The (11-20) face of Zr2AgZn6 (P6/mmm, hexagonal) (7.6 Å film) was studied in r2SCAN meta-GGA, where its calculated band gap equals 0.00 eV.
Within HSE06 hybrid DFT, the (010) face of PtPdTeSe3 (Pc, monoclinic) (6.0 Å film) is found to have a calculated band gap of 0.00 eV.
The (10-10) surface of WCo (R-3m) (5.4 Å film) was studied in PBEsol+DMFT, where its calculated band gap equals 0.00 eV.
Within HSE06 hybrid DFT, the (010) face of Ta2NbP (Cmcm, orthorhombic) (14.4 Å film) is found to have a calculated band gap of 0.00 eV.